Computed values

* monoclinic hafnium oxide, Re-for-Hf substitution (Re_Hf), charge +2, spin 1/2, about C1 symmetry, nucleus: O with 1 Re at 1.86 Å and 2 Hf at 2.22 to 2.24 Å, 1.86 Å from the atom with the most spin: r²SCAN on HSE06 geometries ¹⁷O quadrupolar coupling constant CQ 4.45 MHz, Voronoi spin population of the atom 0.036 electrons